Calculated properties

## SnSiGe2 (space group Pmm2)
LDA results
Debye characteristic temperature from elastic data: 344.9 K

## Al3 In1 P4 (space group R3m), biaxially strained by +1.5% in the (10-10) plane, cell otherwise fixed
PBE results
remark: doubtful
electron effective mass m*: 0.35 mₑ